Calculations on a neutral Si-site vacancy (VSi) (site 3 of 7) in GeSi11 (space group R3, rhombohedral) (48-atom supercell) with HSE06 yield a theoretical gap between filled and empty levels of 0.000 eV, a net spin moment of the cell of 2 μB and a largest spin moment on one atom of 0.272 μB. Calculations on Pd-site Ta (TaPd) in L12 Pd3Sn (space group Pm-3m, cubic) (1/24 substitution) with LDA yield a theoretical gap between filled and empty levels of 0.000 eV. Calculations on Fe substituting for Pt in 1T-PtS2 (space group P-3m1) (5.56% Fe) with LDA (remark: doubtful: the moment doesn't fit the electron count, so bands are partly filled on this k-mesh) yield a theoretical gap between filled and empty levels of 0.000 eV. Calculations on Na-site Mg (MgNa) (site 1 of 2) in NaSe2 (space group I-42d, tetragonal) (1/16 substitution) with HSE06 yield a theoretical gap between filled and empty levels of 0.000 eV. Calculations on Pb substituting for Sn in Zn2Sn2AsSb3 (space group C2) (1 in 8) with GAM yield a theoretical gap between filled and empty levels of 0.000 eV. With HSE06, we obtain for As-site Ge (GeAs) in Ag2AlAsS4 (space group P1, triclinic) (1/4 substitution) a theoretical gap between filled and empty levels of 0.618 eV, a net spin moment of the cell of 1 μB and a largest spin moment on one atom of 0.181 μB. Calculations on S-site Br (BrS) (site 1 of 2) in Pb7S3Se4 (space group C2/m, monoclinic) (1/9 substitution) with HSE06 yield a theoretical gap between filled and empty levels of 0.000 eV. With HSE06, we obtain for Y substituting for Ti in baddeleyite-type TiO2 (space group P21/c) (25% Y) a theoretical gap between filled and empty levels of 2.433 eV, a net spin moment of the cell of 1 μB and a largest spin moment on one atom of 0.573 μB. Calculations on a neutral B-site vacancy (VB) in Ga4BAs5 (space group R3m, rhombohedral) (40-atom supercell) with r²SCAN yield a theoretical gap between filled and empty levels of 0.000 eV. With PBEsol, we obtain for As-site Sb (SbAs) (site 1 of 2) in ordered InP0.5As0.5 (space group R3, rhombohedral) (1/8 substitution) a theoretical gap between filled and empty levels of 0.051 eV. Calculations on a neutral O interstitial in SnGeSi12 (space group R3m) (56-atom cell) with SCAN yield a theoretical gap between filled and empty levels of 0.088 eV. Calculations on K-site Ca (CaK) (10-fold site) in K5PdO2Br (space group P4/mmm, tetragonal) (1/20 substitution) with r²SCAN yield a theoretical gap between filled and empty levels of 0.000 eV. Calculations on Te-site I (ITe) in ZnSb2Te (space group R3m, rhombohedral) (1/7 substitution) with rVV10 yield a theoretical gap between filled and empty levels of 0.000 eV. Calculations on Pb substituting for Al in SrAl2P2 (space group P63/mmc) (1 in 12) with HSE06 yield a theoretical gap between filled and empty levels of 0.000 eV. With HSE06, we obtain for Se-site Sb (SbSe) in ordered MgSe0.5Te0.5 (space group P4/mmm, tetragonal) (dopant: Sb, 25%) a theoretical gap between filled and empty levels of 0.000 eV. Calculations on a neutral F vacancy (site 1 of 3) in KTeOF3 (space group P21) (24-atom cell) with RS-DDH yield a theoretical gap between filled and empty levels of 4.372 eV, a net spin moment of the cell of 1 μB and a largest spin moment on one atom of 0.118 μB.